Calculated properties

When CuAl4InO8 in R3m (lattice fixed to that of CuAl4GaO8) is calculated with SevenNet-0 (machine-learned potential) (remark: without LO-TO splitting), the highest phonon wavenumber at q = 0 (without LO–TO splitting) is 775 cm-1. When MgH4O2BrCl in Cm is calculated with AM05, the mean high-frequency relative permittivity is 2.553 and the isotropically averaged refractive index n(λ → ∞) is 1.598. We ran PET-OMAD-S (machine-learned potential) on BeSiP2 in I-42d and found that its ΔEf is -0.39 eV/atom. We ran r2SCAN+rVV10 on Pb6SSeTe4 in P3m1 and found that its minimum optical phonon frequency ω_min at the Γ point (imaginary modes negative) is 22.31 cm-1. When CrFePd8Au2 in Fmmm is calculated with HSE06 hybrid DFT (remark: not the ground state), the calculated energy gap is 0.00 eV. When MoW2Rh5 in Amm2 is calculated with HISS+SOC, the calculated energy gap is 0.00 eV. We ran HSE06 hybrid DFT on Sc2BAlN4 in P3m1 and found that its calculated direct gap Eg,dir is 3.700 eV. We ran HSE06 hybrid DFT on ZrGe in P63/mmc (remark: doubtful: it includes the strain energy of another functional's geometry) and found that its ΔEf is -0.67 eV/atom. When In2CdF4 in I4/mmm ((001) plane strained biaxially by +3.6%) is calculated with rVV10, the strain energy is 12.63 meV/atom and the direction-averaged in-plane stress σip (positive for tension) is 3.099 GPa. When Hf4CN3 in Pmmm is calculated with r2SCAN+SOC, the V/N is 11.8 Å3/atom. We ran DFT-LDA on LiCaCoH6 in F-43m and found that its average electron effective mass is 0.63 m0. We ran r2SCAN meta-GGA on Sc2Ga3N5 in Imm2 (remark: without LO-TO splitting) and found that its highest phonon wavenumber at q = 0 (without LO–TO splitting) is 686 cm-1. We ran PET-OMat-S (machine-learned potential) on L12 TiPd3 in Pm-3m (remark: without LO-TO splitting) and found that its highest phonon wavenumber at q = 0 (without LO–TO splitting) is 205 cm-1. We ran MACE-MPA-0 (machine-learned potential) on Y2ScNa3O6 in C2/m and found that its G_VRH is 55.16 GPa, its Hill-averaged Young's modulus is 137.1 GPa, its ν (Hill average) is 0.242, its longitudinal wave velocity of the polycrystalline aggregate is 6.408 km s⁻¹, its transverse elastic wave velocity in the polycrystal is 3.737 km s⁻¹ and its ΘD (elastic) is 517.2 K. We ran r2SCAN+D3(BJ) on Se2S in C2 (+1% biaxial strain in the (010) plane, other dimensions held) (remark: doubtful: it relaxed to a cell whose proportions differ from the given one's by over 8%) and found that its calculated direct gap Eg,dir is 1.602 eV. When potassium thioantimonite in R3m is calculated with r2SCAN meta-GGA (remark: without LO-TO splitting), the highest phonon wavenumber at q = 0 (without LO–TO splitting) is 341 cm-1.